DFT results

| compound | space group | case | method | remark | result |
|---|---|---|---|---|---|
| Co4ScSi2 | P4_2/mnm | H interstitial defect | DFT (r2SCAN) | - | binding energy Eb of one inserted H atom -0.09 eV; ΔV on adding one H atom 0.9 Å³; net spin moment change of the simulation cell after inserting one hydrogen atom -1.02 μ_B; net magnetic moment reduction caused by one added H atom 1.02 μ_B |
| Be2GaSi2N5 | Cc | interstitial H | DFT (r2SCAN) | - | binding energy Eb of one inserted H atom -3.34 eV; ΔV on adding one H atom 2.5 Å³; net spin moment change of the simulation cell after inserting one hydrogen atom 1 μ_B |
| BeGaAlSiN4 | I-4 | interstitial H | DFT (r2SCAN) | - | binding energy Eb of one inserted H atom -2.97 eV; ΔV on adding one H atom 6.0 Å³; net spin moment change of the simulation cell after inserting one hydrogen atom 1 μ_B |
| cobalt digermanide | Cmce | H interstitial defect | DFT (r2SCAN) | - | binding energy Eb of one inserted H atom -0.74 eV; ΔV on adding one H atom 5.6 Å³; net spin moment change of the simulation cell after inserting one hydrogen atom 0.00 μ_B |
| NiTaB2 | Cmcm | H interstitial defect | DFT-PBEsol | - | binding energy Eb of one inserted H atom -1.01 eV; ΔV on adding one H atom 2.5 Å³; net spin moment change of the simulation cell after inserting one hydrogen atom 0.00 μ_B |
| La4Os12Ir3As49 | R3 | interstitial H | DFT (r2SCAN) | may include the filling of a band | binding energy Eb of one inserted H atom -1.15 eV |
| Sn5Te6 | R-3m | H interstitial defect | DFT (r2SCAN) | - | binding energy Eb of one inserted H atom -0.61 eV; ΔV on adding one H atom 13.0 Å³; net spin moment change of the simulation cell after inserting one hydrogen atom 0.00 μ_B |
| Cu3Ni9Ge4P2 | P-62m | H interstitial defect | DFT (r2SCAN) | - | binding energy Eb of one inserted H atom -1.02 eV; ΔV on adding one H atom 4.1 Å³; net spin moment change of the simulation cell after inserting one hydrogen atom 0.00 μ_B |
| hexagonal Laves phase Co3Mn2Ge | - | H interstitial defect | DFT (r2SCAN) | - | binding energy Eb of one inserted H atom -0.17 eV; ΔV on adding one H atom 2.6 Å³; net spin moment change of the simulation cell after inserting one hydrogen atom -0.54 μ_B; net magnetic moment reduction caused by one added H atom 0.54 μ_B |
| Ga4Ca | C2/m | H interstitial defect | DFT (r2SCAN) | in a cell of 10 atoms | binding energy Eb of one inserted H atom -0.69 eV; ΔV on adding one H atom 9.4 Å³ |
| Al7Pd16Sc6 | Fm-3m | H interstitial defect | DFT (r2SCAN) | - | binding energy Eb of one inserted H atom 0.77 eV; ΔV on adding one H atom -4.5 Å³; net spin moment change of the simulation cell after inserting one hydrogen atom 0.00 μ_B |
| SnMg7Lu2 | P4/mmm | H interstitial defect | DFT (r2SCAN) | - | binding energy Eb of one inserted H atom 0.67 eV; ΔV on adding one H atom -0.8 Å³; net spin moment change of the simulation cell after inserting one hydrogen atom 0.98 μ_B |
| scandium disilicate | P4_12_12 | H interstitial defect | DFT (r2SCAN) | - | binding energy Eb of one inserted H atom -2.66 eV; ΔV on adding one H atom 5.0 Å³; net spin moment change of the simulation cell after inserting one hydrogen atom 1 μ_B |
| chalcopyrite beryllium silicon nitride | - | H interstitial defect | DFT (r2SCAN) | - | binding energy Eb of one inserted H atom -3.49 eV; ΔV on adding one H atom 2.5 Å³; net spin moment change of the simulation cell after inserting one hydrogen atom 1 μ_B |
| fluorite-type copper dialuminide | Fm-3m | H interstitial defect | DFT (r2SCAN) | - | binding energy Eb of one inserted H atom -0.71 eV; ΔV on adding one H atom 2.3 Å³; net spin moment change of the simulation cell after inserting one hydrogen atom 0.00 μ_B |
| Zn5InTe6 | R3m | interstitial H | DFT (r2SCAN) | - | binding energy Eb of one inserted H atom -0.14 eV; ΔV on adding one H atom 12.1 Å³; net spin moment change of the simulation cell after inserting one hydrogen atom 0.00 μ_B |
| TiNiB2 | Cmcm | interstitial H | DFT (r2SCAN) | - | binding energy Eb of one inserted H atom -1.04 eV; ΔV on adding one H atom 1.8 Å³; net spin moment change of the simulation cell after inserting one hydrogen atom 0.00 μ_B |
| Be2CuPt | Fm-3m | H interstitial defect | DFT (r2SCAN) | - | binding energy Eb of one inserted H atom -1.17 eV; ΔV on adding one H atom 3.8 Å³ |
| purple plague (AuAl2) | - | H interstitial defect | revTPSS | in a cell of 12 atoms | binding energy Eb of one inserted H atom -1.05 eV; ΔV on adding one H atom 3.0 Å³ |
| Nb12Sb7Te21 | R3m | H interstitial defect | r²SCAN+rVV10 | - | binding energy Eb of one inserted H atom -0.99 eV; ΔV on adding one H atom 4.3 Å³; net spin moment change of the simulation cell after inserting one hydrogen atom 0.00 μ_B |
| TlPb15Te16 | Im-3m | interstitial H | DFT (r2SCAN) | - | binding energy Eb of one inserted H atom -0.48 eV; ΔV on adding one H atom 21.5 Å³; net spin moment change of the simulation cell after inserting one hydrogen atom 0.00 μ_B |
| HfMgAs2 | P-3m1 | H interstitial defect | DFT (r2SCAN) | - | binding energy Eb of one inserted H atom -1.02 eV; ΔV on adding one H atom 0.6 Å³; net spin moment change of the simulation cell after inserting one hydrogen atom 0.00 μ_B |
| Al13Ti2Sc5 | P4/mmm | H interstitial defect | DFT (r2SCAN) | - | binding energy Eb of one inserted H atom 0.98 eV; ΔV on adding one H atom 0.5 Å³; net spin moment change of the simulation cell after inserting one hydrogen atom 1.21 μ_B |
| Sc5Mg12Al | P31m | interstitial H | DFT (r2SCAN) | - | binding energy Eb of one inserted H atom 0.99 eV; ΔV on adding one H atom 2.4 Å³; net spin moment change of the simulation cell after inserting one hydrogen atom 0.64 μ_B |